{"compound": "Ca₃Y₂Ti₃O₁₂", "space_group": "Ia-3d, No. 230", "system": "temperature: 300", "method": "r²SCAN", "lattice thermal conductivity in its best direction at 300 K by the Boltzmann equation in r2SCAN [W/(m K)]": 2.19, "mean lattice thermal conductivity with one isotope of each element at 300 K by the Boltzmann equation in r2SCAN [W/(m K)]": 2.22, "share of the heat-carrying phonons' scattering that is by four-phonon collisions at 300 K by the Boltzmann equation in r2SCAN [%]": 8, "free path beyond which half of the heat is carried at 300 K by the Boltzmann equation in r2SCAN [nm]": 13.0, "lattice thermal conductivity along a at 300 K by the Boltzmann equation in r2SCAN [W/(m K)]": 2.19, "lattice thermal conductivity along b at 300 K by the Boltzmann equation in r2SCAN [W/(m K)]": 2.19}